Simulation summary

## Mg4RhCu3 [P4/mmm], neutral Mg_Cu (site 1 of 3), vs. pure elements, 32 atoms/cell
HSE results
remark: doubtful: it includes the strain energy of another functional's geometry
formation enthalpy: 0.5 eV

## ScNbO4 [Pnc2], Ge substituting for Nb, 1 in 8
SCAN+rVV10 results
total magnetic moment per cell: 1 Bohr magnetons
highest spin moment of any atom: 0.236 Bohr magnetons

## CoAgCu4 [P4mm]
PET-OMat-S (machine-learned potential) results
formation energy from the elements: 0.1 eV/atom

## ZnO2 [Pa-3], Zr_Zn, site fraction 1/16
DD-r2SCANH results
total magnetic moment per cell: 2 Bohr magnetons
highest spin moment of any atom: 0.230 Bohr magnetons